Calculated properties

Compound, Case, Functional, Remark, Result
amorphous SiO2 with 4.1×10¹⁴ OH/cm², "reaction O-H* + Ru(tmm)(CO)3 → O-Ru(CO)3(tmm·H)* (Ru(tmm)(CO)3 = tricarbonyl(trimethylenemethane)ruthenium) at a full inhibitor layer of butyltrihydroxysilane (bound by Si(nBu)(OH)3 + H* → SiC4H11O2* + H2O; 2.8 per nm²), 1.45 nm² surface unit cell, gas-phase pressure of 10 Pa", transition-state theory on optB88-vdW//r2SCAN+rVV10, "not checked against measurements; from a constrained structure, not a true saddle; one patch of a glass that a learned potential made; the slab has a lower form; the true top may be higher; with estimated vibrations", "Arrhenius activation energy of the reaction from the adsorbed state (250 °C) 0.66 eV; log10 of the rate constant of the reaction from the adsorbed state in s⁻¹ (250 °C) 5.5; log10 of the reverse rate constant in s⁻¹ (250 °C) 10.9; log10 of the forward rate per site in s⁻¹, ignoring the reverse reaction (250 °C) -0.2"
clean (110) surface of tungsten, "reaction HfCl4 → HfCl3* + Cl* at a full inhibitor layer of butanoic acid (bound by nPrCOOH → C4H7O* + O* + ½ H2; 4.0 per nm²), 1.48 nm² surface unit cell, gas-phase pressure of 10 Pa", transition-state theory on rev-vdW-DF2//r2SCAN+rVV10, "not checked against measurements; a lower path may exist; from a constrained structure, not a true saddle; the inhibitors move aside, over an unknown barrier; the top may be a constrained point on the way into the layer; with estimated vibrations", "Arrhenius activation energy of the reaction from the adsorbed state (250 °C) 0.50 eV; log10 of the rate constant of the reaction from the adsorbed state in s⁻¹ (250 °C) 8.5; log10 of the reverse rate constant in s⁻¹ (250 °C) 10.9; log10 of the forward rate per site in s⁻¹, ignoring the reverse reaction (250 °C) 2.6"
Ru(0001) at full monolayer H* coverage on fcc sites, "reaction MoCl5 → MoCl4* + Cl*, 1.01 nm² surface unit cell, gas-phase pressure of 10 Pa", transition-state theory on rev-vdW-DF2//r2SCAN+rVV10, this method missed its lab check on sticking probabilities; another reaction may be faster; crowded by its periodic images; the adsorbed molecule is an ion, "Arrhenius activation energy of the reaction from the adsorbed state (250 °C) 0.41 eV; log10 of the rate constant of the reaction from the adsorbed state in s⁻¹ (250 °C) 7.8; log10 of the forward rate per site in s⁻¹, ignoring the reverse reaction (250 °C) 0.1"
fluorine-functionalized amorphous Al2O3 at a coverage of 7.2 F/nm², "reaction MoO2Cl2 → MoO2Cl* + Cl* at a full inhibitor layer of aniline (bound by aniline → aniline*; 0.9 per nm²), 1.11 nm² surface unit cell, gas-phase pressure of 10 Pa", transition-state theory on r2SCAN+rVV10, "not checked against measurements; from a constrained structure, not a true saddle; one patch of a glass that a learned potential made; the constraint may raise the top; the slab has a lower form; with estimated vibrations", "Arrhenius activation energy of the reaction from the adsorbed state (400 °C) 0.64 eV; log10 of the prefactor of the reaction from the adsorbed state in s⁻¹ (400 °C) 13.2; log10 of the rate constant of the reaction from the adsorbed state in s⁻¹ (400 °C) 8.4; log10 of the forward rate per site in s⁻¹, ignoring the reverse reaction (400 °C) 2.4"